Compound; Space group; Case; Theory; Result
LiAg2Ge; Fm-3m; -; r²SCAN; "SC gap 0.10 meV; London length λL 36 nm; superconducting coherence length 1500 nm; electronic specific heat coefficient γ including electron-phonon enhancement 3.4 mJ/(K² mol of formula units); electronic density of states N(EF) for both spin directions 0.24 per eV per atom; free-carrier plasma frequency 6.7 eV"
LaSeO3F; P2_1/m; p-type transport; r²SCAN + SOC; "thermopower S with 1e+18 carriers/cm³ at 600 K 729 μV/K; thermopower S with 1e+19 carriers/cm³ at 600 K 530 μV/K; thermopower S with 1e+20 carriers/cm³ at 600 K 334 μV/K; thermopower S with 1e+21 carriers/cm³ at 600 K 149 μV/K"